Calculated properties

When Si: the Si(001) surface with 1 Ge, 1 O, 1 Si and 3 H added, structure 51b20d is calculated with PBEsol, the energy from the start is -0.50 eV.

We ran PBEsol on HfO2: monoclinic HfO2 with 1 Ti added, and 1 Hf and 1 O removed, structure ac15f7 and found that its energy from the start is -0.48 eV.